Simulation summary

formula  system  theory  remark  result
(100)-oriented Si0.5Ge0.5 in the 2×1 dimer reconstruction with one chemisorbed Cl at every dimer atom  Si atom (in H8NSi3; bonded to 3 H and N; one of 2 alike) of reacted trisilylamine (split into ClH8NSi3 (with Cl from the slab, with no bond to the surface) and H (on Ge)), surface coverage 0.82 nm⁻²  HSE06 ΔSCF on r2SCAN+rVV10 geometries  not checked against measurements; one random arrangement of the alloy; other products may be lower  core-level Si 2p3/2 binding-energy shift (relative to Si bonded to 3 H and N in gaseous SiH3(NSi2H6)) -0.85 eV
bare GaAs(110)  Si atom (in Cl3Si; bonded to 3 Cl, and to Ga of the surface) of the adsorbed product of the step Si2Cl6 → SiCl3* + SiCl3* (SiCl3 = trichlorosilyl), coverage 0.74 per nm²  HSE06 ΔSCF on r2SCAN+rVV10 geometries  not checked against measurements; the product may have lower forms  core-level Si 2p3/2 binding-energy shift (relative to Si bonded to 3 Cl and Si in gaseous Si2Cl6) -2.30 eV
W(110) with half a monolayer of O adsorbed at three-fold hollows in a (2×1) pattern  Si atom (in SiH3; bonded to 3 H, and to 3 W of the surface) of the adsorbed product of the step SiH3(NiPr2) → SiH3* + NiPr2*, surface coverage 0.88 nm⁻²  RPBE ΔSCF on r2SCAN+rVV10 geometries  not checked against measurements; the product may have lower forms  core-level Si 2p3/2 binding-energy shift (relative to Si bonded to 3 H and N in gaseous SiH3(NiPr2), after adding the adsorbate-free surface's work function) -1.97 eV
chlorinated alpha-Al2O3 (0001) with 5.1 terminal Cl per nm² plus 5.1 bridging OH per nm²  Si atom (in C4H12NSi; bonded to 2 H and N, and to 3 O of the surface) of the adsorbed product of the step O-H* + SiH2(NEt2)2 → O-SiH2(NEt2)* + HNEt2, surface coverage 0.73 nm⁻²  HSE06 ΔSCF on r2SCAN+rVV10 geometries  not checked against measurements; the product may have lower forms  core-level Si 2p3/2 binding-energy shift (relative to Si bonded to 2 H and 2 N in gaseous SiH2(NEt2)2) 2.53 eV